G0W0 with the Wannier-Mott model (from r²SCAN) predicts that Ag2PdCl5 (space group P-1) (remark: with the Wannier-Mott model standing in for that equation) has a calculated optical gap by G0W0 and the Bethe-Salpeter equation of 0.39 eV.

r²SCAN+D4 gives Hg5O4F2 (space group P-1) (no spin) a volume of 16 Å³/atom.